Computed values

Crystal, Space group, Theory, m_e* [mₑ]
cobalt perchlorate, R-3, r2SCAN+rVV10, 37.00
Tl2CeUS4, P2/m, r2SCAN+rVV10, 3.50
C4H5O3F3, C2, r2SCAN+rVV10, 28.00
LiBa2LaTe4, P2/m, r2SCAN+rVV10, 0.44
strontium peroxide, Pnma, r2SCAN, 0.69
BaPb3O4, P-62c, r2SCAN, 0.37
C15H15FN2OS, Cc, r2SCAN+rVV10, 7.40
strontium orthostannate, P42/ncm, r2SCAN, 0.41
Ca2CuWO6, P21/c, r2SCAN, 1.30
MgHgF6, R-3, r2SCAN, 8.90
SrSeO3, P21/m, r2SCAN, 1.70
Na3AsF6, P21/c, r2SCAN, 1.80
C4H9N, P21/c, r2SCAN+rVV10, 1.20
CaGdCuSeS2, Cmcm, r2SCAN, 0.83
C14H14CuIN2O2, Pc, r2SCAN+rVV10, 8.00
Fr2NaScBr6, Fm-3m, r2SCAN+rVV10, 3.60